Calculated properties

We ran r2SCAN on migration of the H interstitial in metallic silver in Fm-3m (at the highest-energy saddle point for 3D diffusion, H coordinated by 3 Ag) and found that its Bader charge on H is -0.15 e and its hydrogen atomic volume V from Bader partitioning is 3.6 Å^3. When a substitutional H on an O site in amorphous gallium zinc oxide (Ga/Zn = 2/1) (0 charge state, H–Ga bond lengths 1.68 Å and 1.68 Å, shortest H···O distance 2.39 Å) is calculated with r2SCAN (remark: a learned potential made the glass), the Bader charge on H is -0.45 e. When one H atom captured in an O vacancy in a-InGaZnO_x (In:Ga:Zn = 1:2:1) (q = 0, H–Zn = 1.68 Å, H–In = 1.82 Å, nearest O at 2.45 Å from H) is calculated with r2SCAN (remark: a learned potential made the glass), the Bader charge on H is -0.41 e. We ran RPBE on H in an interstitial position (H_i) in nickel in Fm-3m (FM, lowest-energy site, H coordinated by 6 Ni) and found that its Bader charge on H is -0.21 e, its hydrogen atomic volume V from Bader partitioning is 2.7 Å^3, its atomic magnetic moment of hydrogen is 0.00 μ_B and its change in total magnetic moment relative to the perfect crystal is -0.7 μ_B. We ran r2SCAN on brittle cleavage on a (111) plane containing an interstitial hydrogen layer in aluminium in Fm-3m (3.63 H atoms/nm² (1 per 4 primitive surface cells), charge-neutral supercell, cleaved between atomic layers 2.30 Å apart, H on the relaxed cleavage surface) and found that its Bader charge on H is -0.98 e, its shortest H-Al interatomic distance is 1.903 Å and its signed perpendicular distance Δz of H above the outermost atom of the host is 0.90 Å. When an O vacancy filled by one H in amorphous Ga2O3 (0 charge state, H–Ga bond lengths 1.61 Å and 1.76 Å, shortest H···O distance 2.55 Å) is calculated with r2SCAN (remark: a learned potential made the glass), the Bader charge on H is -0.42 e. We ran r2SCAN on interstitial H at the extrinsic stacking fault on (0001) in GaN in P63mc (charge +1) and found that its Bader charge of H at the lowest-energy site in or adjacent to the fault is 0.24 e, its shortest H–host atom distance at the most energetically favorable site in or beside the fault is 1.009 Å, its Bader charge of H far from the fault is 0.24 e and its d_NN(H) far from the fault is 1.008 Å. When interstitial H atom at an intrinsic stacking fault (ISF) on (111) in gallium monoarsenide in F-43m (defect charge of +1) is calculated with r²SCAN (VASP), the hydrogen Bader net charge at the most energetically favourable site within the fault is -0.3 e, the minimum H–As separation for the most stable site within the fault is 1.539 Å, the Bader charge of H far from the fault is -0.3 e and the minimum H–As distance far from the fault plane is 1.537 Å. We ran r2SCAN on H interstitial at the (111) coherent twin boundary in elemental ruthenium in Fm-3m and found that its hydrogen Bader net charge at the most energetically favourable site within the fault is -0.22 e, its nearest-neighbor distance of H at the most stable fault site is 1.907 Å, its Bader charge of H far from the fault is -0.21 e, its d_NN(H) far from the fault is 1.938 Å and its defect relaxation volume away from the fault, in the bulk-like region is 2.2 Å^3. When hydrogen interstitial defect in a-In-Zn-O, In/Zn = 1/5 (0 charge state, H–Zn bond lengths 1.67 Å and 1.74 Å, shortest H···O distance 2.39 Å) is calculated with r2SCAN (remark: a learned potential made the glass), the Bader charge on H is -0.24 e. We ran r2SCAN on a-In-Ga-Zn-O (In:Ga:Zn = 5:1:6) containing an H_i defect (defect charge 0, H lying 2.27 Å from the closest O and bound to Zn at 1.78 and 1.80 Å and to In at 2.09 Å) (remark: a learned potential made the glass) and found that its Bader charge on H is -0.27 e. When H trapped at a vacancy of Al in Al3Sc in Pm-3m (H next to 1 Al and 2 Sc) is calculated with r2SCAN, the Bader charge on H is -0.79 e and the hydrogen atomic volume V from Bader partitioning is 8.5 Å^3. When a substitutional H on an O site in amorphous gallium zinc oxide (Ga/Zn = 1/1) (0 charge state, H–Ga bond lengths 1.64 Å and 1.80 Å, shortest H···O distance 2.62 Å) is calculated with r2SCAN (remark: a learned potential made the glass), the Bader charge on H is -0.43 e. We ran r2SCAN on migration of the H interstitial in IrAl in Pm-3m (highest-energy TS for 3D migration, H coordination: 1 Ir + 2 Al) (remark: the real crystal is probably full of vacancies, unlike this ideal one) and found that its Bader charge on H is -0.44 e and its hydrogen atomic volume V from Bader partitioning is 3.5 Å^3. When H in an interstitial position (H_i) in rhodium monosilicide in Pnma (alternative low-energy configuration, H coordinated to 2 Rh and 2 Si, 1.55 Å from the closest Rh site of the defect-free lattice) is calculated with r2SCAN, the Bader charge on H is -0.18 e and the hydrogen atomic volume V from Bader partitioning is 3.1 Å^3. When H migration by the interstitial mechanism in WC in P-6m2 (at the highest saddle for diffusion in three dimensions, H next to 1 C, host C displaced off the lattice sites) is calculated with r2SCAN, the Bader charge on H is -0.28 e and the hydrogen atomic volume V from Bader partitioning is 2.4 Å^3. When an O vacancy holding one H in amorphous InGaZnO4 of low density (5.53 g/cm³) (charge 0, with H bonded to Ga at 1.58 Å, and 2.44 Å from the nearest O) is calculated with r2SCAN (remark: a learned potential made the glass), the Bader charge on H is -0.43 e. When the bound H–vacancy pair, with the vacancy on the C site, in molybdenum monocarbide in P-6m2 (6 Mo and 8 C around the hydrogen atom) is calculated with r2SCAN, the Bader charge on H is -0.47 e and the hydrogen atomic volume V from Bader partitioning is 5.0 Å^3. We ran r2SCAN on migration of the H interstitial in niobium(III) nitride in P-6m2 (highest-lying saddle-point configuration for hydrogen migration in the [001] direction, 1-fold coordinated by nitrogen) and found that its Bader charge on H is 0.34 e and its hydrogen atomic volume V from Bader partitioning is 1.6 Å^3. We ran r2SCAN on an O vacancy holding one H in amorphous In-Ga-Zn oxide (In:Ga:Zn = 1:3:2) (charge 0, with H bonded to Ga at 1.58 Å, Zn at 2.09 Å, and 2.66 Å from the nearest O) (remark: a learned potential made the glass) and found that its Bader charge on H is -0.42 e. We ran RPBE on the H–vacancy complex in elemental iron in Im-3m (ferromagnetic phase, 5 Fe in the first coordination shell of H) and found that its Bader charge on H is -0.32 e, its hydrogen atomic volume V from Bader partitioning is 4.4 Å^3, its atomic magnetic moment of hydrogen is 0.03 μ_B and its change in total magnetic moment relative to the perfect crystal is -0.2 μ_B. When an added hydrogen atom in amorphous Ta4N5 (in one simulation cell, at the highest saddle point of the most favorable long-range diffusion path, 1.72, 1.80 and 2.00 Å from neighboring Ta atoms) is calculated with r2SCAN (remark: a learned potential made the glass), the H Bader charge is -0.47 e, the approximate partial volume of H is 2.3 Å^3 and the max. host atom displacement (N moves most) is 0.23 Å.